compound & case & theory & remark & potential energy U, with U = 0 for the slab at rest and the projectile infinitely far away [eV] \\
\hline
uncovered W(100) substrate & one impact of a neutral 8 eV He atom, incident along the normal, on a line that passes 0.42 Å from W at the top and 1.76 Å from W 1.5 Å below the top, slab at 0 K, at the moment of the greatest force on the projectile & RPBE on r2SCAN geometries & not checked against measurements; one trajectory, not a mean & 7.70 \\
clean Si(100) (p(2×2), buckled dimers) & one impact of a neutral 50 eV Ar atom, incident at 30° from the normal, on a line that passes 0.40 Å from Si 0.7 Å below the top and 1.33 Å from Si 1.4 Å below the top, slab at 0 K, at the moment of the greatest force on the projectile & r2SCAN+rVV10 on r2SCAN geometries & not checked against measurements; one trajectory, not a mean & 20.49 \\